DFT results

BaPbZr2O6 (space group Pmm2), +3% biaxial strain in the (100) plane, other dimensions held by DFT (PBE) → elastic strain energy 19.65 meV atom⁻¹, mean biaxial stress (tension positive) 6.500 GPa
MgZnGe2O6 (space group R3), -0.8% [11-20] uniaxial strain by SevenNet-l3i5 (machine-learned potential) → elastic strain energy 0.496 meV atom⁻¹, σ (uniaxial, tension positive) -1.933 GPa
Ge3Si3N8 (space group P-6), +1.5% (0001) biaxial strain, out-of-plane dimension fixed by DFT (PBE) → elastic strain energy 7.555 meV atom⁻¹, mean biaxial stress (tension positive) 7.000 GPa
GeBi4Te7 (space group P-3m1), -1.5% uniaxial strain along [1-100] by rVV10 → elastic strain energy 1.174 meV atom⁻¹, σ (uniaxial, tension positive) -0.724 GPa
Mg7SiN6 (space group Ibam), +1.6% (001) biaxial strain, out-of-plane dimension fixed by DFT (PBE) → elastic strain energy 5.507 meV atom⁻¹, mean biaxial stress (tension positive) 4.748 GPa
Ti3GeO8 (space group Cmmm), +2.4% biaxial strain in the (010) plane by MACE-MPA-0 (machine-learned potential) → elastic strain energy 19.31 meV atom⁻¹, mean biaxial stress (tension positive) 11.77 GPa
Sc3In2N5 (space group I4/mmm), -3% (001) biaxial strain by revTPSS → elastic strain energy 32.21 meV atom⁻¹, mean biaxial stress (tension positive) -14.46 GPa
L12 TaCo3 (space group Pm-3m), +1.5% biaxial strain in the (111) plane by CHGNet 0.3.0 (machine-learned potential) → elastic strain energy 5.044 meV atom⁻¹, mean biaxial stress (tension positive) 4.406 GPa